1. SiC in P63mc, recoiling C atom, 4H polytype, on one of the polytype's inequivalent sites, bonded to 4 Si, 192-atom cell at 0 K, kicked along [0.45 0.55 -1 0.12], 26° from pointing at a bonded neighbour, on a line that passes 0.8 Å from the C atom 3.0 Å ahead, one trajectory after a recoil of 51.4 eV: r2SCAN molecular dynamics distance between the recoiling atom and its original site 2.35 fs into the recoil 0.66 Å, distance between the recoiling atom and its original site 3.16 fs into the recoil 0.86 Å, distance between the recoiling atom and its original site 4.93 fs into the recoil 1.21 Å, distance between the recoiling atom and its original site 7.04 fs into the recoil 1.57 Å, distance between the recoiling atom and its original site 10.71 fs into the recoil 2.23 Å, distance between the recoiling atom and its original site 15.98 fs into the recoil 2.68 Å
2. WSe2, Se knock-on, 2H polytype, coordinated by 3 W, 150-atom supercell, T = 0 K, r2SCAN+rVV10 lattice parameters, recoil direction about 3° from [10-10] and 65° from the direction to a bonded neighbor, impact parameter 1.5 Å with the W atom 3.9 Å ahead, single trajectory at a recoil energy of 51.4 eV: r2SCAN molecular dynamics distance between the recoiling atom and its original site 6.06 fs into the recoil 0.67 Å, distance between the recoiling atom and its original site 8.12 fs into the recoil 0.90 Å, distance between the recoiling atom and its original site 12.34 fs into the recoil 1.35 Å, distance between the recoiling atom and its original site 19.1 fs into the recoil 2.01 Å, distance between the recoiling atom and its original site 27.01 fs into the recoil 2.68 Å, distance between the recoiling atom and its original site 41.42 fs into the recoil 3.63 Å